| crystal | symmetry | method | remark | p-type Fermi surface complexity factor calculated with the HSE06 hybrid functional | hole mass m_h along the lowest-mass direction with the HSE06 hybrid functional [m_0] | maximum effective mass of holes over all directions with the HSE06 hybrid functional [m_0] | min[E_VB1(k) − E_VB2(k)] for the top two valence bands near the VBM (HSE06) [eV] | assured N_v*K* for holes (HSE06) | assured DOS mass m_d* for holes from HSE06 [m_0] |
|---|---|---|---|---|---|---|---|---|---|
| Ag2CaTe2 | P-3m1 | HSE06 | - | 0.9 | 0.30 | 0.72 | 0.11 | 0.9 | 0.35 |
| Ba2YGaTe5 | Cmc21 | HSE06 | - | 0.9 | 0.34 | 0.89 | 0.07 | 0.9 | 0.50 |
| Ag2MgGeO4 | I-4 | HSE06 | - | 4.3 | 2.24 | 47.69 | 0.13 | 4.0 | 6.96 |
| LuPrSe3 | Cmcm | HSE06 | without spin-orbit coupling | 1.2 | 0.28 | 1.21 | 0.24 | 1.2 | 0.65 |